First-principles data

ZrNbC$_2$ (10$\bar{1}$0) surface in R$\bar{3}$m, 5.6 Å film; DFT-PBEsol; calculated band gap 0.00 eV